First-principles data

- Mg1 O1, V_O-N_O complex, charge 0, spin 1/2, about C2v symmetry, nucleus: O with 6 Mg at 2.08 to 2.14 Å, 2.08 Å from the atom with the most spin, mean of 2 alike: HSE06 hybrid DFT p-projected spin magnetization within the atom's PAW sphere 0.013 electrons
- monoclinic HfO2 (space group P21/c), Os on Hf's site, charge 0, spin 1, about C1 symmetry, nucleus: O with 1 Os at 1.98 Å and 2 Hf at 2.07 to 2.09 Å, 1.98 Å from the atom with the most spin: HSE06 hybrid DFT p-projected spin magnetization within the atom's PAW sphere 0.022 electrons
- h-BN (space group P63/mmc), C on B's site next to N on B's site, at the measured lattice, charge 0, spin 1/2, about C1 symmetry, nucleus: N with 2 N at 1.40 to 1.41 Å, part of the defect and with the most spin: HSE06 hybrid DFT p-projected spin magnetization within the atom's PAW sphere 0.499 electrons
- beta-Ga2O3, V_O-Li_Ga complex, charge -1, spin 1/2, on the O site with 3 Ga at a mean 1.91 Å and the Ga site with 6 O at a mean 2.00 Å, about C1 symmetry, nucleus: O with 3 Ga at 1.83 to 1.95 Å, 3.26 Å from the atom with the most spin: HSE06 hybrid DFT (remark: this charge is never the stable one) p-projected spin magnetization within the atom's PAW sphere 0.010 electrons